{"formula": "CdPbAsP", "sg": "Cc", "case": "(010) surface, 12.9 Å film", "xc": "r²SCANh", "calculated band gap [eV]": 0.8}
{"formula": "monoclinic SnPbS2", "sg": "P21/c, #14", "case": "2D form, 3-layer slab", "xc": "r²SCAN", "electron affinity [eV]": 3.0}